We ran VASP (PBEsol) with Borisov's relation on Ag with 0.8% Sc, 25 nm grains and Σ5(310) boundaries and found that its activation energy of silver at the annealed coverage is 0.659 eV, its solute left in the grains is 0.301 at% and its segregation energy is -0.546 eV. When a polycrystal of Ag + 0.53% P with 25 nm grains separated by Σ5(310) boundaries is calculated with VASP (PBEsol) with Borisov's relation, the activation energy of silver at the annealed coverage is 0.798 eV, the solute left in the grains is 0.022 at% and the segregation energy is -0.758 eV. We ran PBE saddles and defect formation energies, linear in coverage on Ag–Bi alloy (Bi content: 0.12%, crystallite size: 80 nm, grain boundary type: Σ5(100) twist) and found that its activation energy of silver at the annealed coverage is 0.593 eV.